First-principles data

According to GFN1-xTB (tight binding), Bi6Se4S2Te3 in P-1 has a configurational energy (Cm ordering taken as zero) of 0.774 meV/atom.
According to hybrid DFT (HSE06), Ag2Zn2AlGaSe6 in P1 (-4.5% uniaxial strain along [010]) has a theoretical minimum direct band gap of 1.382 eV, a direction-averaged hole mass mh (harmonic mean) of 0.789 m0, a strain energy of 9.790 meV/atom and a uniaxial tensile stress (negative in compression) of -2.720 GPa.
At the DFT (r2SCAN) level, Y6ScGaN8 in P2/m (-3% biaxial strain in the (001) plane) shows a conduction-band effective mass of 0.23 m0.
According to DFT (PBEsol), CeCoSb2 in P4/nmm (-0.8% biaxial strain in the (110) plane) has a density of states within about 0.2 eV of the Fermi energy of 0.957 states/eV per atom, a spin polarization around the Fermi energy of -5.26 %, a largest on-site spin moment of 0.990 μ_B, a strain energy of 1.672 meV/atom and a mean biaxial stress (tension positive) of -1.484 GPa.
At the DFT (r2SCAN) level, In2AlGaSe6 in P1 (under uniaxial strain of +0.75% in the [001] direction) shows an average volume per atom of 28 Å3/atom.
According to MS-PBEl, InGaAlSb3 in Cm has a conduction-band effective mass of 0.03 m0.
At the DFT (r2SCAN) level, SrTaO3 in I4/mcm shows an E_form of -3.1 eV atom⁻¹.
According to rVV10, PbSnS2 in Amm2 has an average volume per atom of 26 Å3/atom.